Simulation summary

ordered Sr0.5Ca0.5ScPO [Pm] by SG4 (remark: doubtful: the cell and its end members may not have kept one structure) -> enthalpy of mixing ΔH_mix from the Pmc21 end members SrScPO and CaScPO 34.66 meV per atom